DFT results

the gas-phase dissociative ionization e⁻ + VCl3(SMe) → VCl2(SMe)⁺ (rearranged) + Cl + 2 e⁻ was studied in r2SCAN-D4//ωB97X-D3(BJ) (remark: not checked against measurements), where its reaction threshold energy from thermochemistry at 0 K equals 11.87 eV.
Within transition-state theory on optB88-vdW//r2SCAN+rVV10, the reaction O-H* + MoCp2H2 → O-MoH2(C5H5)* + CpH (MoCp2H2 = bis(cyclopentadienyl)dihydridomolybdenum) on methyl-functionalized amorphous SiO2 (model of SiOCH) with 2.8 Si-CH3/nm² and 1.4 OH/nm² (1.45 nm² supercell, gas pressure 10 Pa) (remark: not checked against measurements; one patch of a glass that a learned potential made; the slab may have a lower form) is found to have a −kB d ln k_des/d(1/T) of the gaseous product at 250 °C of 1.30 eV and a log10[k_des(product) (s⁻¹)] at 250 °C of 6.5.
Within ωB97X-D3(BJ), the gas-phase ligand-exchange reaction TiBr4 + AlH3 → TiHBr3 + AlH2Br is found to have a reaction entropy ΔSr (298 K, 1 bar) of 34.9 J/(mol K) and a ΔZPE of reaction of 2.7 kJ/mol.
gaseous WOCl4(OH2)⁻ (doublet, anion of: aquatetrachlorooxotungsten) was studied in ωB97X-D3(BJ), where its spin population (Hirshfeld) of the terminal oxygen attached to the central tungsten equals -0.04, its minimum Cl atomic spin population (Hirshfeld) equals 0.05, its highest Hirshfeld-partitioned spin population at a single Cl center equals 0.06 and its Hirshfeld spin population on the aqua ligand equals 0.0.
gaseous RuH(OB(OSiH3)2)(C2H5)Cp(CO) was studied in ωB97X-D3(BJ) (remark: a species has a lower, rearranged form), where its μ equals 5.26 D.
Within rev-vdW-DF2, CHCHCHCO on the (111) surface of rhodium (remark: this method missed its lab check) is found to have a formation energy relative to CH4(g), H2O(g) and H2(g) of 3.96 eV.
An H atom (neighbours Ga at 1.57 Å (which has 3 O); nearest O at 2.49 and 2.64 Å) at an O vacancy holding one H (charge 0; as H on metal; the missing O was bonded to 1 In and 2 Ga; nearest metals In at 2.0 Å, Zn at 2.2 Å, In at 3.1 Å, Ga at 3.2 Å and Ga at 3.2 Å) in amorphous In-Ga-Zn oxide (In:Ga:Zn = 2:3:1) was studied in r2SCAN (remark: a learned potential made the glass; this form is never the stable one in HSE06), where its s-orbital spin population in the atom's PAW sphere equals 0.001 electrons.
a free pair of neutral fluorine and lanthanum atoms (lowest electronic state found, interaction energy divided by the bare nuclear Coulomb repulsion) was studied in scalar-relativistic r2SCAN (remark: not checked against measurements; the basis may hold a barely bound electron too tightly), where its screening function of the repulsive pair potential at 0.35 Å equals 0.120.
The point defect O_i in cubic BP (neutral charge state) was studied in r2SCAN + T-matrix (remark: not checked against measurements; rough, as an atom is too loosely held to be harmonic), where its resonance frequency for phonon scattering equals 1.6 THz.
MoI4 adsorbed on Si-terminated Mo3Si(110) was studied in r2SCAN+rVV10//rev-vdW-DF2 (remark: the same calculation in rev-vdW-DF2 missed its lab check), where its Ead (negative = bound) equals -3.80 eV and its E_f [reference phases: Mo(s), HI(g), H2(g)] equals -5.16 eV.
amorphous WO3 with one added Cu atom (EF = E_CBM − Eg/2) was studied in PBEsol on r2SCAN geometries (remark: not checked against measurements; a learned potential made the glass), where its most stable charge state equals 2 e.
Within scalar-relativistic ωB97M-V, a free pair of neutral chlorine and zinc atoms (most stable electronic state found, E = 0 for the dissociated atoms) (remark: not checked against measurements) is found to have an interaction energy at a separation of 1.8 Å of -0.958 eV and an interaction energy at a separation of 2 Å of -2.046 eV.
Within HSE06 (relaxed in HSE06), H interstitial defect in amorphous InGaZnO4 (168-atom model no. 8) (remark: a learned potential made the glass; the activation energy is too high, to judge by measurements; corrected for the glass's own relaxation) is found to have an Em (long-range, from the deepest site), q = +1 of 1.41 eV.
the TaBr5 + AlI2 → TaBr4 + AlBrI2 reaction with all species adsorbed on Al-terminated Al3Ta(110) was studied in rev-vdW-DF2 (remark: this method puts whole depositions too far uphill), where its reaction energy with each species adsorbed separately equals -1.53 eV.
Within r2SCAN+rVV10, Al2Me6 adsorbed on bare Cu(111) (associative (non-dissociative) adsorption at 1.14 nm⁻²) is found to have a slab deformation energy of 0.01 eV, an adsorbate preparation energy of 0.02 eV, an interaction energy of the deformed adsorbate and surface of -0.75 eV and a nonlocal correlation contribution to the adsorption energy (dispersion) of -0.54 eV.
Within HSE06, a nearest-neighbor Ge_Si–Si_i pair in diamond cubic Si (space group Fd-3m) (charge +1, spin 1/2, about Cs symmetry, nucleus: Si with 4 Si at 2.35 to 2.38 Å, 3.06 Å from the atom with the most spin, mean of 2 alike) (remark: this charge is never the stable one; the isotropic part lacks core polarization) is found to have a weakest principal silicon-29 hyperfine coupling of -17.1 MHz, a ²⁹Si hyperfine parameter A2 (principal values ordered by magnitude) of -17.3 MHz and a silicon-29 hyperfine interaction along the principal axis of strongest coupling of -22.1 MHz.
Within r2SCAN ΔSCF on r2SCAN+rVV10 geometries, a C atom (bonded to N and 2 C; 2.1 Å above the adsorbate-free surface's top heavy atom) of intact adsorbed benzotriazole on Ru(0001)-(2×2) with 0.25 ML of O in hcp sites (adsorbed at a surface density of 0.99 × 10¹⁴ per cm²) (remark: its lab check passed, but had no case like this) is found to have a C 1s BE (vs. EF, one-point calibration to experiment) of 285.37 eV.
the surface reaction SiHF* → SiF* + H* on the Si-terminated PtSi(011) surface (axes b < a < c) was studied in rev-vdW-DF2 (remark: this method missed its lab check; the barrier may be too low, as DFT didn't follow the whole path), where its forward activation barrier from the adsorbed reactant equals 0.47 eV.
wurtzite Al0.67Sc0.33N with Y on 16.7% of the cation sites ((0001) film at +1% biaxial strain, one quasi-random Al24Sc16Y8N48 cell) was studied in r2SCAN+rVV10 (remark: not checked against measurements), where its low-frequency dielectric constant for E ⊥ c, clamped cell equals 10.79 and its static dielectric tensor component ε33 at fixed strain equals 17.03.
Within r2SCAN, an O atom (bonded to 2 In and 2 Zn at 1.95 to 2.13 Å) in amorphous In-Ga-Zn oxide (In:Ga:Zn = 1:1:2) (defect-free, quenched sample 1) (remark: such values missed their lab check; a learned potential made the glass) is found to have a C_Q (e²qQ/h) of ¹⁷O of 2.06 MHz and a η (EFG) of 0.73.
Within ωB97X-D3(BJ), the pre-reaction complex in the gas-phase reaction of HfCl4 with cyclo[NHSiH2NHSiH2] to give Hf(NHSiH2NHSiH2Cl)Cl3 (singlet; second reactant: a molecular model of a silazane ring of two Si; surface modeled: silicon nitride) (remark: a structure keeps a stray imaginary mode) is found to have an entropy minus the summed entropies of the isolated reactants, all at 1 bar and 298 K of -165.0 J/(mol K).
Within r2SCAN, an O atom (bonded to 3 In and 2 Zn; to 2 In and 2 Zn without the defect; 3.70 Å from the defect) at an O vacancy holding one H (charge -1; as H on metal; the missing O was bonded to 1 In and 3 Zn; nearest metals In at 1.9 Å, Zn at 1.9 Å, Zn at 2.3 Å, Zn at 2.4 Å and Zn at 3.6 Å) in amorphous In-Zn-O with In:Zn = 1:2 (remark: such values missed their lab check; a learned potential made the glass; it may ionize in a larger cell; metals trap two of the electrons, and in HSE06 such forms are almost never as stable as charge +1) is found to have a C_Q (e²qQ/h) of ¹⁷O of -1.85 MHz and a η (EFG) of 0.24.
the gas-phase dissociative electron attachment e⁻ + PhNMe2 → Ph + NMe2⁻ (parent molecule: N,N-dimethylaniline) was studied in ωB97M-V//ωB97X-D3(BJ) (remark: not checked against measurements), where its reaction threshold energy from thermochemistry at 0 K equals 3.54 eV.
An O atom (of a hydroxyl; neighbours In at 2.14 Å (which has 5 O), In at 2.20 Å (6 O), In at 2.60 Å (5 O); H at 1.000 Å; 1.0 Å from the defect) at an O vacancy holding two H (charge +2; as one H on metal and a hydroxyl; the missing O was bonded to 3 In and 1 Zn; nearest metals In at 2.1 Å, In at 2.1 Å, In at 2.6 Å, Zn at 2.7 Å and In at 3.6 Å) in amorphous In-Ga-Zn oxide (In:Ga:Zn = 5:1:3) was studied in LAK on r2SCAN geometries (remark: such values missed their lab check; a learned potential made the glass; includes a lasting rearrangement of the glass), where its C_Q (e²qQ/h) of ¹⁷O equals -4.78 MHz and its η (EFG) equals 0.48.